Calculations on a (001)-oriented Au₁₂Ge surface (space group Im-3) (11.5 Å film) with HISS (remark: doubtful) yield an electronic density of states near the Fermi level (within about 0.2 eV) of 0.302 states/eV per atom. Calculations on the neutral vanadium vacancy (Vac_V) in V₃Mo₅ (space group Im-3m) (32-atom cell, Mo-rich) with PBEsol yield an E_f of 3.60 eV. Calculations on the (010) surface of FeTi2Si2 (space group C2/m) (3.7 Å film) with PBEsol yield a surface energy of 2.57 J m⁻². Calculations on the (010) surface of PdCo3SiGe3 (space group Cm) (5.4 Å film) with HSE06 yield a work function of 4.76 eV. Calculations on Ca₈Mg₅Zn (space group Cmmm) with r²SCAN yield an average distance from Zn to its 12 nearest neighbors of 3.466 Å. Calculations on La₃InGe (space group Fmmm) with r²SCAN yield an electronic density of states near the Fermi level (within about 0.4 eV) of 0.787 states/eV per atom. With HSE06, we obtain for RuP₃ (space group P-1) a theoretical energy gap of 1.93 eV. With LDA, we obtain for BaCaAu₂ (space group Fm-3m) an electronic density of states near the Fermi level (within about 0.2 eV) of 0.601 states/eV per atom, an average Fermi velocity of 5.912 10⁵ m/s, a Hill-averaged shear modulus G_H of 21.33 GPa, an aggregate Young's modulus Y (VRH) of 56.91 GPa, a C11 of 83.35 GPa and a C12 of 44.13 GPa. With PBEsol+SOC, we obtain for the (100) surface of NdRh2Ge2 (space group I4/mmm) (4.1 Å film) a surface energy of 1.67 J m⁻². Calculations on AlInGa₆Te₄Se₄ (space group P1) with TM yield a hole effective mass (harmonic mean over directions) of 0.337 mₑ. With r²SCAN+rVV10, we obtain for substitutional Hf on the vanadium site (Hf_V) (6-fold site) in V₇Ni₆ (space group R-3m) (1 in 28) an energy of substitution of 0.79 eV. With WC, we obtain for the (010) surface of Mg8Au3Bi2 (space group Cmmm) (21.9 Å film) (remark: doubtful: it includes the strain energy of another functional's geometry) a surface energy of 0.69 J m⁻².